conversion of surface-bound Me-amd and N2H4 into surface-bound HMe-amd and NH2NH on ruthenium (10-15), HMe-amd: N,N'-dimethylacetamidine, Me-amd: N,N'-dimethylacetamidinate by harmonic transition-state theory on RPBE//rev-vdW-DF2 -> log10 of the forward rate constant in s⁻¹ at 200 °C, per site at unit coverages -0.7, log10 of the forward rate constant in s⁻¹ at 300 °C, per site at unit coverages 1.4, log10 of the forward rate constant in s⁻¹ at 400 °C, per site at unit coverages 2.9, base-10 logarithm of the per-site reverse rate constant in s⁻¹ at 300 °C and unit coverages 5.4
surface reaction IrF_ad → Ir_ad + F_ad on B/Ir(211) (B precoverage 16.4 atoms nm⁻²), 1.09 nm² cell by harmonic transition-state theory on rev-vdW-DF2 (remark: this method missed its lab check on clean surfaces' barriers; the saddle has no imaginary mode on a rigid slab; the surface itself rearranges) -> log10 kf(200 °C) in s⁻¹ 5.6, log10 kf(300 °C) in s⁻¹ 6.7, log10 kf(400 °C) in s⁻¹ 7.4
reaction Mo(N(CH3)2)2(NH)* + H* → Mo(N(CH3)2)(NH)* + HN(CH3)2* on Mo/N-terminated β-Mo2N(001) by harmonic transition-state theory on RPBE//rev-vdW-DF2 (remark: the saddle is only one stage's, and another may be higher; DFT didn't follow the whole path) -> log10 of the forward rate constant in s⁻¹ at 200 °C, per site at unit coverages -3.1, log10 of the forward rate constant in s⁻¹ at 300 °C, per site at unit coverages 0.0, log10 of the forward rate constant in s⁻¹ at 400 °C, per site at unit coverages 2.1, base-10 logarithm of the per-site reverse rate constant in s⁻¹ at 300 °C and unit coverages -2.2
the reaction Ti(HN(CH3)2)(NH)* → Ti(NH)* + HN(CH3)2* on N/Ti-terminated TiN(100) by harmonic transition-state theory on optB88-vdW//rev-vdW-DF2 (remark: the same calculation in rev-vdW-DF2 missed its lab check on barriers) -> log10 kf(200 °C) in s⁻¹ 3.0, log10 kf(300 °C) in s⁻¹ 4.6, log10 kf(400 °C) in s⁻¹ 5.8, base-10 logarithm of the per-site reverse rate constant in s⁻¹ at 300 °C and unit coverages 8.5
reaction Co(Cp)* → Co* + (Cp)* on Si-terminated CoSi2(111) precovered with 16.1 Si per nm², 1.12 nm² cell by harmonic transition-state theory on optB88-vdW//rev-vdW-DF2 (remark: the same calculation in rev-vdW-DF2 missed its lab check on clean surfaces' barriers) -> log10 kf(200 °C) in s⁻¹ -4.4, log10 kf(300 °C) in s⁻¹ -1.4, log10 kf(400 °C) in s⁻¹ 0.7, base-10 logarithm of the per-site reverse rate constant in s⁻¹ at 300 °C and unit coverages 9.3
the reaction Mo(Cp)* → Mo(cyclo[CCHCHCHCH])* + H* on Mo(110) by harmonic transition-state theory on rev-vdW-DF2 (remark: this method missed its lab check on barriers; the barrier may be too low, as DFT didn't follow the whole path) -> log10 kf(200 °C) in s⁻¹ 6.6, log10 kf(300 °C) in s⁻¹ 7.8, log10 kf(400 °C) in s⁻¹ 8.7, base-10 logarithm of the per-site reverse rate constant in s⁻¹ at 300 °C and unit coverages 4.3
conversion of adsorbed CH3CH(CH3)NCHCNC(CH2)CH2 and adsorbed oxygen into adsorbed CH3CH(CH2)NCHCNC(CH2)CH2 and adsorbed OH on Ni(111) by harmonic transition-state theory on optB88-vdW//rev-vdW-DF2 (remark: the same calculation in rev-vdW-DF2 missed its lab check on barriers) -> log10 of the forward rate constant in s⁻¹ at 200 °C, per site at unit coverages -2.1, log10 of the forward rate constant in s⁻¹ at 300 °C, per site at unit coverages 0.4, log10 of the forward rate constant in s⁻¹ at 400 °C, per site at unit coverages 2.2, base-10 logarithm of the per-site reverse rate constant in s⁻¹ at 300 °C and unit coverages 4.1
SiCl3OC(CH3)(CHC(CH3)(O))(a) fragmentation to acac(a) + SiCl3(a) on (011)-oriented, Si-terminated RhSi (MnP type, axes chosen so that b < a < c), acac: acetylacetonate by harmonic transition-state theory on r2SCAN+rVV10//rev-vdW-DF2 (remark: the same calculation in rev-vdW-DF2 missed its lab check on barriers; a lower, chelated state may have been missed) -> log10 kf(200 °C) in s⁻¹ -4.5, log10 kf(300 °C) in s⁻¹ -1.3, log10 kf(400 °C) in s⁻¹ 0.9
the reaction SiHF2* → SiHF* + F* on Si-terminated hexagonal MoSi2(10-11) by harmonic transition-state theory on optB88-vdW//rev-vdW-DF2 (remark: the same calculation in rev-vdW-DF2 missed its lab check on barriers; the surface itself rearranges; a pose with a barely broken bond is lower) -> log10 kf(200 °C) in s⁻¹ 12.6, log10 kf(300 °C) in s⁻¹ 12.6, log10 kf(400 °C) in s⁻¹ 12.7
dissociation of adsorbed CH3NHCHCH into adsorbed CH3NCHCH and H on the Co/Si-terminated CoSi(100) surface by harmonic transition-state theory on RPBE//rev-vdW-DF2 -> log10 kf(200 °C) in s⁻¹ 4.0, log10 kf(300 °C) in s⁻¹ 5.5, log10 kf(400 °C) in s⁻¹ 6.6, base-10 logarithm of the per-site reverse rate constant in s⁻¹ at 300 °C and unit coverages 6.5
the reaction AlH(N(CH3)2)* → Al(N(CH3)2)* + H* on Al-terminated Al3Ti(110) by harmonic transition-state theory on optB88-vdW//rev-vdW-DF2 (remark: the same calculation in rev-vdW-DF2 missed its lab check on barriers) -> log10 kf(200 °C) in s⁻¹ 4.7, log10 kf(300 °C) in s⁻¹ 6.1, log10 kf(400 °C) in s⁻¹ 7.1, base-10 logarithm of the per-site reverse rate constant in s⁻¹ at 300 °C and unit coverages 11.2
conversion of adsorbed CH3CH(CH3)NC(CH3)NC(CH2)CH3 and adsorbed oxygen into adsorbed CH3CH(CH3)NC(CH3)NC(CH2)CH2 and adsorbed OH on Cu(111) by harmonic transition-state theory on r2SCAN+rVV10//rev-vdW-DF2 (remark: the same calculation in rev-vdW-DF2 missed its lab check on barriers) -> log10 of the forward rate constant in s⁻¹ at 200 °C, per site at unit coverages 8.8, log10 of the forward rate constant in s⁻¹ at 300 °C, per site at unit coverages 9.4, log10 of the forward rate constant in s⁻¹ at 400 °C, per site at unit coverages 9.8, base-10 logarithm of the per-site reverse rate constant in s⁻¹ at 300 °C and unit coverages 5.9
the reaction cyclo[CCCH2CH2CCHCHCH2]* → cyclo[CCCH2CHCCHCHCH2]* + H* on Rh(211) by harmonic transition-state theory on rev-vdW-DF2 (remark: this method missed its lab check on barriers) -> log10 kf(200 °C) in s⁻¹ 7.7, log10 kf(300 °C) in s⁻¹ 8.7, log10 kf(400 °C) in s⁻¹ 9.3, base-10 logarithm of the per-site reverse rate constant in s⁻¹ at 300 °C and unit coverages 6.2
dissociation of adsorbed SiBr3CH3 into adsorbed SiBr2CH3 and adsorbed Br on the Si-terminated (021) surface of C49-TiSi2 (indexed with a < c < b) by harmonic transition-state theory on r2SCAN+rVV10//rev-vdW-DF2 (remark: the same calculation in rev-vdW-DF2 missed its lab check on barriers) -> log10 kf(200 °C) in s⁻¹ 6.3, log10 kf(300 °C) in s⁻¹ 7.4, log10 kf(400 °C) in s⁻¹ 8.2, base-10 logarithm of the per-site reverse rate constant in s⁻¹ at 300 °C and unit coverages -4.6, log10 of the reaction probability per incident gas molecule at 300 °C -5.9
the reaction NiCl* + H* → Ni* + HCl* on Al/Ni-terminated NiAl(110) by harmonic transition-state theory on rev-vdW-DF2 (remark: this method missed its lab check on barriers; only an estimate, as no saddle converged) -> log10 of the forward rate constant in s⁻¹ at 200 °C, per site at unit coverages -1.8, log10 of the forward rate constant in s⁻¹ at 300 °C, per site at unit coverages 1.2, log10 of the forward rate constant in s⁻¹ at 400 °C, per site at unit coverages 3.2, base-10 logarithm of the per-site reverse rate constant in s⁻¹ at 300 °C and unit coverages 13.1
the reaction CCCC* → 2 C2* on Ni-terminated δ-Ni2Si(100) (axes b < a < c) by harmonic transition-state theory on optB88-vdW//rev-vdW-DF2 (remark: the same calculation in rev-vdW-DF2 missed its lab check on barriers) -> log10 kf(200 °C) in s⁻¹ 0.8, log10 kf(300 °C) in s⁻¹ 2.8, log10 kf(400 °C) in s⁻¹ 4.2, base-10 logarithm of the per-site reverse rate constant in s⁻¹ at 300 °C and unit coverages 2.3
*TaHCl4 → *TaCl4 + *H on Al3Ta(110) (Al-terminated) by harmonic transition-state theory on r2SCAN+rVV10//rev-vdW-DF2 (remark: the same calculation in rev-vdW-DF2 missed its lab check on barriers) -> log10 kf(200 °C) in s⁻¹ 9.6, log10 kf(300 °C) in s⁻¹ 10.2, log10 kf(400 °C) in s⁻¹ 10.6
reaction Al(Me-amd)(C2H5)2* → Al(Me-amd)(C2H5)* + C2H5* on Al-terminated θ-CuAl2(001), Me-amd: N,N'-dimethylacetamidinate by harmonic transition-state theory on RPBE//rev-vdW-DF2 (remark: the saddle has no imaginary mode on a rigid slab) -> log10 kf(200 °C) in s⁻¹ 3.5, log10 kf(300 °C) in s⁻¹ 4.9, log10 kf(400 °C) in s⁻¹ 5.8, base-10 logarithm of the per-site reverse rate constant in s⁻¹ at 300 °C and unit coverages 0.6, log10 of the reaction probability per incident gas molecule at 300 °C -18.2
scission of CoCl* into Co* and Cl* on a CoAl(110) surface exposing both Al and Co by harmonic transition-state theory on optB88-vdW//rev-vdW-DF2 (remark: the same calculation in rev-vdW-DF2 missed its lab check on barriers; the program warned about an electronic state) -> log10 kf(200 °C) in s⁻¹ 7.2, log10 kf(300 °C) in s⁻¹ 8.1, log10 kf(400 °C) in s⁻¹ 8.7, base-10 logarithm of the per-site reverse rate constant in s⁻¹ at 300 °C and unit coverages 8.9
the reaction cyclo[C(CCH)CCHCHCH]* → cyclo[C(C)CCHCHCH]* + CH* on Ni/Si-terminated NiSi(111) by harmonic transition-state theory on rev-vdW-DF2 (remark: this method missed its lab check on barriers; a much lower path may exist) -> log10 kf(200 °C) in s⁻¹ -8.3, log10 kf(300 °C) in s⁻¹ -4.5, log10 kf(400 °C) in s⁻¹ -1.9
reaction H2* + Cl* → HCl* + H* on Al-terminated RuAl(100) by harmonic transition-state theory on rev-vdW-DF2 (remark: this method missed its lab check on barriers; probably too high; only an estimate, as no saddle converged) -> log10 of the forward rate constant in s⁻¹ at 200 °C, per site at unit coverages -4.9, log10 of the forward rate constant in s⁻¹ at 300 °C, per site at unit coverages -2.1, log10 of the forward rate constant in s⁻¹ at 400 °C, per site at unit coverages -0.2
reaction Sc(CH3CH(CH2)CH3)Cp2* + H* → ScCp2* + CH3CH(CH3)CH3* on Al/Sc-terminated Al3Sc(111) by harmonic transition-state theory on r2SCAN+rVV10//rev-vdW-DF2 (remark: the same calculation in rev-vdW-DF2 missed its lab check on barriers; a pose with a barely broken bond is lower) -> log10 of the forward rate constant in s⁻¹ at 200 °C, per site at unit coverages 1.8, log10 of the forward rate constant in s⁻¹ at 300 °C, per site at unit coverages 3.9, log10 of the forward rate constant in s⁻¹ at 400 °C, per site at unit coverages 5.3
reaction N2* → 2 N* on Sc/Si-terminated ScSi(010) (axes c < a < b) by harmonic transition-state theory on RPBE//rev-vdW-DF2 (remark: an earlier saddle may be higher; no saddle was found on the path) -> log10 kf(200 °C) in s⁻¹ 8.2, log10 kf(300 °C) in s⁻¹ 9.0, log10 kf(400 °C) in s⁻¹ 9.6, log10 of the reaction probability per incident gas molecule at 300 °C -5.1
the reaction CHC* + O* → C2* + OH* on W(110) by harmonic transition-state theory on optB88-vdW//rev-vdW-DF2 (remark: the same calculation in rev-vdW-DF2 missed its lab check on barriers) -> log10 of the forward rate constant in s⁻¹ at 200 °C, per site at unit coverages -5.8, log10 of the forward rate constant in s⁻¹ at 300 °C, per site at unit coverages -2.5, log10 of the forward rate constant in s⁻¹ at 400 °C, per site at unit coverages -0.1, base-10 logarithm of the per-site reverse rate constant in s⁻¹ at 300 °C and unit coverages 7.4